First-principles data

AuAgCl6 [P312] by SevenNet-0 (machine-learned potential) -> stiffness matrix element C11 17.26 GPa, stiffness matrix element C12 16.76 GPa, stiffness matrix element C13 13.27 GPa, stiffness matrix element C33 35.31 GPa, stiffness matrix element C44 5.06 GPa
AgCu2Sn5 [Cm] by HSE06 -> atomic volume 22.1 Å3/atom
Sc8Ge4N [R-3m], at 5 GPa by PBEsol -> atomic volume 18.2 Å3/atom
CaMg2Hf9O3 [P-3m1] by MACE-MPA-0 (machine-learned potential) -> atomic volume 18.2 Å3/atom